1. monoclinic HfZrO4 (Pc), H–vacancy defect pair (H_i–v_O), polar orthorhombic phase, Hf and Zr in alternate (001) planes, charge -2, spin 1/2, on the O site with 1 Hf and 2 Zr at a mean 2.11 Å, about C1 symmetry, nucleus: Hf with 7 O at 2.05 to 2.24 Å, 3.55 Å from the atom with the most spin: r2SCAN on HSE06 geometries spin density integrated over the atom's Voronoi cell 0.003 electrons
2. diamond cubic Si (Fd-3m), vanadium (V, which isn't a vacancy) on Si's site, charge -1, spin 1, about Td symmetry, nucleus: Si with 3 Si at 2.34 Å and 1 V at 2.45 Å, 2.45 Å from the atom with the most spin, mean of 4 alike: HSE spin density integrated over the atom's Voronoi cell -0.042 electrons, site-projected net spin of s character (PAW sphere) -0.011 electrons, PAW-sphere p spin population of the atom -0.032 electrons, d contribution to the site's PAW-sphere spin magnetisation 0.007 electrons
3. 4H-SiC (P63mc), Al on Si's site next to interstitial O, 4H polytype, charge 0, spin 1/2, on the quasi-cubic site of Si, about Cs symmetry, nucleus: Si with 4 C at 1.87 to 1.89 Å, 4.48 Å from the atom with the most spin, mean of 2 alike: DD-PBE0 on HSE06 geometries spin density integrated over the atom's Voronoi cell 0.008 electrons
4. baddeleyite-type HfO2, vacancy–La defect pair (v_O–La_Hf), charge -2, spin 1/2, on the O site with 3 Hf at a mean 2.08 Å, about C1 symmetry, nucleus: La with 7 O at 2.25 to 3.15 Å, part of the defect, 3.49 Å from the atom with the most spin: r2SCAN on HSE06 geometries spin density integrated over the atom's Voronoi cell 0.024 electrons
5. sinoite (Si2N2O), vacancy–vacancy defect pair (v_O–v_O), charge -1, spin 1/2, about Cs symmetry, nucleus: Si with 1 O at 1.64 Å and 3 N at 1.72 to 1.73 Å, 3.07 Å from the atom with the most spin, mean of 2 alike: r2SCAN on HSE06 geometries spin density integrated over the atom's Voronoi cell 0.013 electrons
6. β-Si3N4 (P63/m), Si on N's site next to interstitial H, charge -1, spin 1/2, on the N site with 3 Si at a mean 1.74 Å, about C1 symmetry, nucleus: Si with 1 H at 1.57 Å and 3 Si at 2.14 to 2.22 Å, part of the defect and with the most spin: HSE (remark: this charge is never the stable one) spin density integrated over the atom's Voronoi cell 0.253 electrons, site-projected net spin of s character (PAW sphere) 0.053 electrons, PAW-sphere p spin population of the atom 0.023 electrons, d contribution to the site's PAW-sphere spin magnetisation 0.031 electrons
7. zinc-blende SiGe, H–vacancy defect pair (H_i–v_Si), an ordered alloy, charge -1, spin 1, about C3v symmetry, nucleus: Si with 4 Ge at 2.40 to 2.43 Å, 2.43 Å from the atom with the most spin, mean of 6 alike: PBEsol on HSE06 geometries spin density integrated over the atom's Voronoi cell 0.054 electrons
8. α-quartz SiO2 (P3221), vacancy–Sn defect pair (v_O–Sn_Si), charge +1, spin 1/2, about C1 symmetry, nucleus: Si with 4 O at 1.58 to 1.81 Å, part of the defect, 4.13 Å from the atom with the most spin: HSE (remark: this charge is never the stable one) spin density integrated over the atom's Voronoi cell 0.001 electrons
9. monoclinic ZrO2 (P21/c), H–N defect pair (H_i–N_O), charge -1, spin 1/2, on the O site with 3 Zr at a mean 2.09 Å, about C1 symmetry, nucleus: Zr with 6 O at 2.13 to 2.28 Å, 1 N at 2.17 Å and 1 H at 2.41 Å, with the most spin: HSE (remark: this charge is never the stable one) spin density integrated over the atom's Voronoi cell 0.300 electrons, site-projected net spin of s character (PAW sphere) 0.024 electrons, d contribution to the site's PAW-sphere spin magnetisation 0.222 electrons, f-orbital spin population in the atom's PAW sphere 0.001 electrons
10. zinc-blende GaP (F-43m), vacancy of Ga next to a vacancy of P, charge -1, spin 1/2, about Cs symmetry, nucleus: Ga with 4 P at 2.36 to 2.38 Å, 3.71 Å from the atom with the most spin, mean of 2 alike: DD-PBE0 on HSE06 geometries (remark: this charge is never the stable one) spin density integrated over the atom's Voronoi cell 0.008 electrons
11. hafnon (HfSiO4), vacancy–vacancy defect pair (v_O–v_O), charge -1, spin 1/2, about C1 symmetry, nucleus: Si with 3 O at 1.68 to 1.70 Å, 2.75 Å from the atom with the most spin: r2SCAN on HSE06 geometries (remark: this charge is never the stable one) spin density integrated over the atom's Voronoi cell 0.101 electrons
12. wurtzite ZnO, Co atom occupying a Zn lattice site, charge +1, spin 2, about Cs symmetry, nucleus: O with 1 Co at 1.89 Å and 3 Zn at 2.02 to 2.03 Å, 1.89 Å from the atom with the most spin, mean of 3 alike: r2SCAN on HSE06 geometries spin density integrated over the atom's Voronoi cell 0.203 electrons
13. cubic GaAs, H–vacancy defect pair (H_i–v_As), charge -1, spin 1/2, about C1 symmetry, nucleus: Ga with 4 As at 2.45 to 2.46 Å, 4.14 Å from the atom with the most spin: PBEsol on HSE06 geometries (remark: this charge is never the stable one) spin density integrated over the atom's Voronoi cell 0.027 electrons